Simulation summary

compound, symmetry, functional, calculated least direct gap [eV], density [g/cm³], energy above competing phases [meV/atom]
GaInMgTe₄, I4̄, HSEsol, 2.13, 5.22, -1